ScZrN2 (#123) by r²SCAN → E_form -2.15 eV/atom